Calculated properties

r2SCAN gives HfGa2-type Al2Ti a bulk modulus of 118 GPa.
r²SCAN+rVV10 predicts that AgGa4As3Se2 (I-4m2) has a bulk modulus of 68 GPa.
r2SCAN predicts that Sn3InRh4 (R3) has a bulk modulus of 160 GPa.
r²SCAN+rVV10 predicts that CaSrSiO4 (P2_1/c) has a bulk modulus of 99 GPa.
r2SCAN predicts that RuZrSb (F-43m) has a bulk modulus of 148 GPa.
r2SCAN predicts that CuTa15Si6N24 (P-62m) has a bulk modulus of 235 GPa.
r2SCAN gives Zn2Ba4O (I4/mmm) a bulk modulus of 26 GPa.
r2SCAN predicts that FeSi16C15 (Cm) has a bulk modulus of 208 GPa.